First-principles data

When the reaction La-O + NH3 → La-NH2 + H-O of one molecule with one La-O bond in La2Si2O7 with an amorphous structure (one scissile bond of 2.16 Å chosen for a low-energy transition state and product, 6 O around the attacked La, 3 La around the leaving O at 127° and 138° to the scissile bond) is calculated with PBE0-D3(BJ) on r²SCAN+rVV10 geometries (remark: barely checked against measurements; a learned potential made the glass; probably about 0.2 eV too low, to judge by coupled cluster on molecules; the search is unsure in glasses with a metal; the attacked bond doesn't fully break), the reaction barrier measured from the free molecule and the empty glass is -0.04 eV and the barrier height from the molecule's lowest-energy configuration adjacent to the bond is 1.11 eV. When the reaction O-H* + Hf(NEtMe)4 → O-Hf(NEtMe)3* + HNEtMe (first ligand exchange) on hydroxylated m-HfO2(-111) (2.3 terminal OH, 2.3 bridging OH and 2.3 H2O nm⁻²) (slab area 1.31 nm² per cell) is calculated with r²SCAN+rVV10 (remark: this method missed its lab check on barriers), the energy of the activated complex with the isolated reactants taken as zero is -1.49 eV and the transition-state energy relative to the adsorbed products is 0.21 eV. We ran PBE0-D3(BJ) on r²SCAN+rVV10 geometries on the reaction Si-C + HBr → Si-Br + H-C of one molecule with one Si-C bond in a-SiC:H with 42 at.% H (modeled as Si40C44H60) (at one 1.88 Å bond picked as typical, with the attacked Si bonded to 3 C and 1 Si, and the leaving C to 2 H and 2 Si at angles of 101°, 113° and 116° to the bond) (remark: barely checked against measurements; the glass is a bond-switching model; other bonds change too; probably about 0.2 eV too low, to judge by coupled cluster on molecules; a higher saddle may lie on the way) and found that its reaction barrier measured from the free molecule and the empty glass is 1.99 eV and its barrier height from the molecule's lowest-energy configuration adjacent to the bond is 0.57 eV. When the reaction Ti-O + H2S → Ti-SH + H-O of one molecule with one Ti-O bond in amorphous TiO2 (at one 2.17 Å bond picked as typical, with the attacked Ti bonded to 6 O, and the leaving O to 3 Ti at angles of 102° and 112° to the bond) is calculated with r²SCAN on r²SCAN+rVV10 geometries (remark: barely checked against measurements; a learned potential made the glass; other bonds change too; probably about 0.2 eV too low, to judge by coupled cluster on molecules; the search is unsure in glasses with a metal; the attacked bond doesn't fully break; includes a lasting rearrangement of the glass), the reaction barrier measured from the free molecule and the empty glass is 4.14 eV. When the reaction Si-O + H2 → Si-H + H-O of one molecule with one Si-O bond in SiO2 in a low-density amorphous state (at a typical Si–O–Si linkage of 129°, breaking bond 1.62 Å, target Si bonded to 4 O, leaving O to 2 Si) is calculated with r²SCAN on r²SCAN+rVV10 geometries (remark: barely checked against measurements; the glass is a bond-switching model; probably about 0.2 eV too low, to judge by coupled cluster on molecules), the reaction barrier measured from the free molecule and the empty glass is 2.63 eV and the barrier height from the molecule's lowest-energy configuration adjacent to the bond is 2.65 eV. When the reaction Ge-Ge + H2O → Ge-OH + H-Ge of one molecule with one Ge-Ge bond in GeSe with an amorphous structure (at one 2.65 Å Ge–Ge bond selected for a low-lying TS, attacked centre linked to 2 Se and 2 Ge, leaving centre to 2 Se and 2 Ge with its back bonds at 99°, 108° and 140° to that bond) is calculated with r²SCAN on r²SCAN+rVV10 geometries (remark: barely checked against measurements; a learned potential made the glass; probably about 0.2 eV too low, to judge by coupled cluster on molecules; the highest of 2 saddles), the reaction barrier measured from the free molecule and the empty glass is 1.06 eV and the barrier height from the molecule's lowest-energy configuration adjacent to the bond is 0.81 eV. When the reaction As-As + HCl → As-Cl + H-As of one molecule with one As-As bond in amorphous As2Se3 (at one 2.48 Å bond picked as typical, with the attacked As bonded to 2 Se and 1 As, and the leaving As to 2 Se and 1 As at angles of 97° and 102° to the bond) is calculated with r²SCAN+rVV10 (remark: barely checked against measurements; a learned potential made the glass; probably about 0.2 eV too low, to judge by coupled cluster on molecules; the attacked bond doesn't fully break), the reaction barrier measured from the free molecule and the empty glass is 1.14 eV and the barrier height from the molecule's lowest-energy configuration adjacent to the bond is 1.35 eV. We ran r²SCAN+rVV10 on the reaction Al-O + H2 → Al-H + H-O of one molecule with one Al-O bond in Al2SiO5 with an amorphous structure (attack at Al 4-fold coordinated by O, leaving O 2-fold coordinated by Al with a 126° bond angle, one 1.7 Å bond chosen for low TS and product energies) (remark: barely checked against measurements; a learned potential made the glass; other bonds change too; probably about 0.2 eV too low, to judge by coupled cluster on molecules; the search is unsure in glasses with a metal; the attacked bond doesn't fully break) and found that its reaction barrier measured from the free molecule and the empty glass is 0.74 eV and its barrier height from the molecule's lowest-energy configuration adjacent to the bond is 0.79 eV.